First-principles data

[PBEsol with the coupling to phonons] Li4H [R-3m]: linear specific heat coefficient = 6.26 mJ/(mol K²)
[PBEsol with the coupling to phonons] Nb2Be [I4/mcm]: linear specific heat coefficient = 8.06 mJ/(mol K²)
[PBEsol with the coupling to phonons] AcTc2Ru2Ge2 [Cmmm]: linear specific heat coefficient = 6.27 mJ/(mol K²)
[PBEsol with the coupling to phonons] CsCl-type MgRh [Pm-3m]: linear specific heat coefficient = 2.73 mJ/(mol K²)
[PBEsol with the coupling to phonons] LuGe3 [Cmcm]: linear specific heat coefficient = 4.43 mJ/(mol K²)
[PBEsol with the coupling to phonons] BaSrBiSb2 [Imm2]: linear specific heat coefficient = 10.23 mJ/(mol K²)
[PBEsol with the coupling to phonons] Zr2H [Pn-3m]: linear specific heat coefficient = 10.01 mJ/(mol K²)
[PBEsol with the coupling to phonons] Cr3Si-type Mo3Al: linear specific heat coefficient = 4.82 mJ/(mol K²)